Computed values

W2Si (I4/mcm)
functional: r2SCAN meta-GGA
formation enthalpy: -0.13 eV/atom